DFT results

Calculations on the N–vacancy complex (N$_{\mathrm{O}}$–V$_{\mathrm{Al}}$) in corundum (Al$_{2}$O$_{3}$) (charge -3, spin 1/2, about C1 symmetry, nucleus: Al with 1 N at 1.83 Å and 5 O at 1.86 to 1.99 Å, 1.83 Å from the atom with the most spin) with PBEsol on HSE06 geometries yield a ²⁷Al nuclear quadrupole coupling constant (NQCC) of -10.9 MHz and a spin-up minus spin-down electron count in the atom's Voronoi cell of 0.004 electrons. Calculations on a N monovacancy in wurtzite AlN in P6$_{3}$mc, No. 186 (charge 0, spin 1/2, about Cs symmetry, nucleus: Al with 4 N at 1.88 to 1.90 Å, 5.89 Å from the atom with the most spin, mean of 2 alike) with r2SCAN on HSE06 geometries yield a ²⁷Al nuclear quadrupole coupling constant (NQCC) of 1.95 MHz and a spin-up minus spin-down electron count in the atom's Voronoi cell of 0.006 electrons.